At the DFT (r2SCAN) level, the V4Al6Ca5O24 (110) surface (I4122, #98) (remark: may be polar) shows a surface energy of 1.60 J/m2.
At the r2SCAN+rVV10 level, the Ir2BaAs2 (105) surface (I4/mmm, #139) shows a surface energy of 0.95 J/m2.
According to r2SCAN+rVV10, the (0001) surface of Ga6Te5Se (P-62m) has a surface energy of 0.12 J/m2.
According to DFT (r2SCAN), the AuBaSb (11-24) surface (P63/mmc, #194) has a surface energy of 0.57 J/m2.
According to DFT (r2SCAN), the AuPtZr (001) surface (I4mm, #107) has a surface energy of 1.85 J/m2.
According to r2SCAN+rVV10, the KTeO3F (001) surface (P21/c, #14) has a surface energy of 0.25 J/m2.
At the r2SCAN+D4 level, the (0001) surface of Sb2Te3 (P-3c1) shows a surface energy of 0.10 J/m2.
At the DFT (r2SCAN) level, the In3CdGeN5 (101) surface (P21, #4) shows a surface energy of 1.38 J/m2.
According to DFT (r2SCAN), the Al7Ag5Ca (101) surface (Imm2, #44) has a surface energy of 0.91 J/m2.
According to DFT (r2SCAN), the Y2Ba2O5 (120) surface (Pbam, #55) has a surface energy of 1.10 J/m2.
At the r2SCAN+rVV10 level, the Hg10CuGdSe4S8 (1-10) surface (P1, #1) shows a surface energy of 0.43 J/m2.
At the DFT (r2SCAN) level, the GaMg2Lu3Ge2O12 (110) surface (I41/acd, #142) shows a surface energy of 1.94 J/m2.
According to DFT (r2SCAN), the TaScGe (11-22) surface (P-62m, #189) has a surface energy of 1.94 J/m2.
At the DFT (r2SCAN) level, the (107) surface of V3Tc2 (I4/mmm) shows a surface energy of 3.37 J/m2.
At the DFT (PBEsol) level, the Ti2MgO4 (001) surface (Cmcm, #63) shows a surface energy of 1.18 J/m2.
At the DFT (r2SCAN) level, the (01-15) surface of Ca2TbAu2As2 (R-3m) shows a surface energy of 0.48 J/m2.
According to r2SCAN+rVV10, the Nb2Tl3Se4 (0001) surface (R-3m, #166) has a surface energy of 0.31 J/m2.
At the DFT (r2SCAN) level, the theta-copper dialuminide (321) surface shows a surface energy of 1.27 J/m2.
According to r2SCAN+rVV10, the (331) surface of Al4Sb3As (P-43m) (remark: may be polar) has a surface energy of 0.96 J/m2.
According to r2SCAN+rVV10, the K3SbO (010) surface (Cm, #8) has a surface energy of 0.41 J/m2.
According to DFT (r2SCAN), the (21-30) surface of Cs3KSn4P4 (P63mc) (remark: perhaps lowered by a distortion) has a surface energy of 0.38 J/m2.
At the DFT (LDA) level, the (131) surface of ScGe2 (Cmcm) shows a surface energy of 1.34 J/m2.
According to DFT (PBEsol), the Be2Rh3Er (031) surface (Imma, #74) has a surface energy of 2.13 J/m2.
According to DFT (r2SCAN), the orthorhombic barium metaniobate (201) surface (C2221, #20) has a surface energy of 0.98 J/m2.
At the DFT (r2SCAN) level, the NbBiNa2O6 (01-18) surface (R-3, #148) shows a surface energy of 0.59 J/m2.
According to DFT (r2SCAN), the Y4Sb3O (101) surface (I-42d, #122) has a surface energy of 0.86 J/m2.
At the DFT (r2SCAN) level, the Ta3Sc2Ge4 (100) surface (Pnma, #62) shows a surface energy of 1.99 J/m2.
According to DFT (r2SCAN), the Ba2As7I (100) surface (P213, #198) has a surface energy of 0.29 J/m2.
According to DFT (r2SCAN), the (101) surface of SnGe4Si5 (I-4) (remark: may be polar) has a surface energy of 1.28 J/m2.
According to r2SCAN+rVV10, the CdYCsSe3 (110) surface (Cmcm, #63) has a surface energy of 0.54 J/m2.
At the DFT (r2SCAN) level, the (101) surface of ZnSnN2 (P-4m2) (remark: may be polar) shows a surface energy of 2.01 J/m2.
At the r2SCAN+rVV10 level, the Sn2GeO6 (131) surface (Pbcn, #60) shows a surface energy of 1.65 J/m2.